Simulation summary

crystal  symmetry  method  remark  result
tetragonal bismuth dioxide (BiO2)  No. 141  DFT-r2SCAN  has imaginary modes  maximum imaginary frequency in the phonon spectrum (given as negative) -157 1/cm
orthorhombic indium gallium fluoride InGaF4  No. 63  DFT-r2SCAN  has imaginary modes  maximum imaginary frequency in the phonon spectrum (given as negative) -77 1/cm; upper limit of the phonon spectrum 621 1/cm; highest zone-center longitudinal optical phonon frequency 597 1/cm
BaTi2O5  C2/m  DFT-r2SCAN  has imaginary modes  maximum imaginary frequency in the phonon spectrum (given as negative) -239 1/cm; upper limit of the phonon spectrum 894 1/cm; highest zone-center longitudinal optical phonon frequency 889 1/cm
monoclinic copper ruthenium oxide Cu2RuO5  No. 12  DFT-r2SCAN  has imaginary modes  maximum imaginary frequency in the phonon spectrum (given as negative) -14 1/cm
cubic Zr-Ir-Ga compound Zr6Ir7Ga16  No. 225  DFT-r2SCAN  has imaginary modes  maximum imaginary frequency in the phonon spectrum (given as negative) -59 1/cm; upper limit of the phonon spectrum 272 1/cm
FePO4  P6422  r2SCAN+U  has imaginary modes  maximum imaginary frequency in the phonon spectrum (given as negative) -76 1/cm; upper limit of the phonon spectrum 1217 1/cm
GdLuO3  Pnma  DFT-r2SCAN  has imaginary modes  maximum imaginary frequency in the phonon spectrum (given as negative) -44 1/cm; upper limit of the phonon spectrum 645 1/cm
tetragonal strontium tin telluride SrSnTe2  No. 123  r2SCAN+rVV10  has imaginary modes  maximum imaginary frequency in the phonon spectrum (given as negative) -66 1/cm; upper limit of the phonon spectrum 158 1/cm; highest zone-center longitudinal optical phonon frequency 158 1/cm
monoclinic bismuth selenide (Bi2Se3)  No. 12  r2SCAN+rVV10  has imaginary modes  maximum imaginary frequency in the phonon spectrum (given as negative) -14 1/cm; upper limit of the phonon spectrum 194 1/cm
monoclinic tin vanadium fluoride SnVF2  No. 12  r2SCAN+U+rVV10  has imaginary modes  maximum imaginary frequency in the phonon spectrum (given as negative) -29 1/cm
trigonal W3Te4Se2  No. 156  r2SCAN+rVV10  has imaginary modes  maximum imaginary frequency in the phonon spectrum (given as negative) -8 1/cm; upper limit of the phonon spectrum 293 1/cm
monoclinic CoSb2F8  No. 12  r2SCAN+U+rVV10  has imaginary modes  maximum imaginary frequency in the phonon spectrum (given as negative) -69 1/cm; upper limit of the phonon spectrum 602 1/cm; highest zone-center longitudinal optical phonon frequency 602 1/cm